Calculated properties

pristine W(110), reaction C7H18NSi* + H2O → SiMe3(NEt2) + OH* at a full inhibitor layer of (diethylamino)trimethylsilane (bound by SiMe3(NEt2) → SiC7H18N* + ½ H2; 2.0 per nm²), 10 Pa gas pressure, 1.48 nm² cell | transition-state theory on optB88-vdW//r2SCAN+rVV10 (remark: r2SCAN+rVV10 missed its lab check on layers' densities and losses; the loss may only thin the layer) | log10 of the net rate per site in s⁻¹, ignoring competing reactions (150 °C) -5.9 | log10 of the net rate per site in s⁻¹, ignoring competing reactions (250 °C) -4.4 | log10 of the net rate per site in s⁻¹, ignoring competing reactions (350 °C) -3.4 | log10 of the net rate per site in s⁻¹, ignoring competing reactions (450 °C) -2.6